We ran r²SCAN+rVV10//rev-vdW-DF2 on CH2CHCCH adsorbed on CoAl(110) exposing both Al and Co atoms (remark: the same calculation in rev-vdW-DF2 missed its lab check; the slab's lower magnetic state isn't used) and found that its chemisorption or physisorption energy (negative if bound) is -3.69 eV and its formation energy referenced to gas-phase CH4 and H2 is 3.94 eV.
We ran HSE06-D3//r²SCAN+rVV10 on H2S on unpassivated amorphous InGaZnO4 (0.86 intact molecules per nm²) (remark: not checked against measurements; one small patch, and a learned potential made the glass; at best metastable, as a reacted form is lower in r2SCAN+rVV10) and found that its E_slab+ads − E_slab − E_ads,free is -0.88 eV.
When SiMe3(NMe2) adsorbed on hydroxylated bixbyite In2O3(111), with 3.4 bridging OH per nm² (0.56 intact molecules per nm²) is calculated with r²SCAN+rVV10 (remark: not checked against measurements), the E_slab+ads − E_slab − E_ads,free is -1.02 eV.
When HfF4 adsorbate on a bare m-WO3(001) slab (0.92 intact molecules per nm²) is calculated with HSE06-D3//r²SCAN+rVV10 (remark: not checked against measurements; partly dissociated, with a bond stretched by over 18%), the E_slab+ads − E_slab − E_ads,free is -1.10 eV.
When SiH2 adsorbed on fluorinated α-Al2O3(0001), with 15.3 bridging F per nm² (coverage 0.73 per nm², intact) is calculated with r²SCAN+rVV10 (remark: not checked against measurements; at best metastable, as a reacted form is lower in r2SCAN+rVV10), the E_slab+ads − E_slab − E_ads,free is -0.32 eV.
We ran optB88-vdW//rev-vdW-DF2 on C2H2 adsorbed on RhAl(110) exposing both Al and Rh atoms (remark: the same calculation in rev-vdW-DF2 missed its lab check) and found that its chemisorption or physisorption energy (negative if bound) is -2.25 eV and its formation energy referenced to gas-phase CH4 and H2 is 2.18 eV.
We ran rev-vdW-DF2 on TaI4 adsorbed on Al-terminated Al3Ta(110) (remark: this method missed its lab check) and found that its chemisorption or physisorption energy (negative if bound) is -3.59 eV and its energy of formation from Ta(s), HI(g) and H2(g) is -5.64 eV.
We ran ωB97M-V//r²SCAN+rVV10 on HCl adsorbate on a hydroxylated monoclinic HfO2(-111) surface with terminal and bridging OH coverages of 2.3 and 2.3 per nm², respectively (0.76 intact molecules per nm²) (remark: not checked against measurements; at best metastable, as a reacted form is lower in r2SCAN+rVV10) and found that its E_slab+ads − E_slab − E_ads,free is -0.59 eV.
We ran RPBE//rev-vdW-DF2 on HN(CH3)2 adsorbed on Al3Sc(111) exposing both Al and Sc atoms (remark: the same calculation in rev-vdW-DF2 missed its lab check) and found that its chemisorption or physisorption energy (negative if bound) is -0.49 eV and its formation energy referenced to gas-phase CH4, NH3 and H2 is 1.70 eV.
When H2O adsorbate on the clean (110) face of rutile-structured GeO2 (0.93 intact molecules per nm²) is calculated with r²SCAN+rVV10 (remark: depends on the slab's thickness), the E_slab+ads − E_slab − E_ads,free is -1.44 eV.
When hexafluoroacetylacetone (enol) adsorbed on bare Cu(111) (1.14 intact molecules per nm²) is calculated with vdW-DF2 (remark: the same calculation in r2SCAN+rVV10 missed its lab check), the E_slab+ads − E_slab − E_ads,free is 0.28 eV.
When TiI4 on the silicon-terminated (021) surface of C49-phase TiSi2 (lattice parameters a < c < b) is calculated with optB88-vdW//rev-vdW-DF2 (remark: the same calculation in rev-vdW-DF2 missed its lab check; the surface itself rearranges), the chemisorption or physisorption energy (negative if bound) is -1.94 eV and the energy of formation from Ti(s), HI(g) and H2(g) is -6.68 eV.
We ran ωB97M-V//r²SCAN+rVV10 on hydroxylated bixbyite Y2O3(111) (3.1 bridging OH per nm²) with adsorbed HBr (0.52 intact molecules per nm²) (remark: not checked against measurements; at best metastable, as a reacted form is lower in r2SCAN+rVV10) and found that its E_slab+ads − E_slab − E_ads,free is -0.41 eV.
We ran rev-vdW-DF2 on CH3CH2OH adsorbed on the Co (0001) facet (remark: this method missed its lab check) and found that its chemisorption or physisorption energy (negative if bound) is -0.64 eV and its formation energy referenced to gas-phase CH4, H2O and H2 is 1.03 eV.
We ran ωB97M-V//r²SCAN+rVV10 on Co(CO)3(NO) adsorbed on monolayer MoS2 (freestanding) (0.72 intact molecules per nm²) (remark: not checked against measurements) and found that its E_slab+ads − E_slab − E_ads,free is -0.46 eV.
When Ru(C2H5)Cp(CO)2 adsorbed on Ru(0001) precovered with 1.9 (Cp) per nm² (1.59 nm² surface supercell) is calculated with rev-vdW-DF2 (remark: this method missed its lab check on clean surfaces), the chemisorption or physisorption energy (negative if bound) is -2.80 eV and the adsorption energy penalty vs. the clean surface (positive = weaker binding) is 0.01 eV.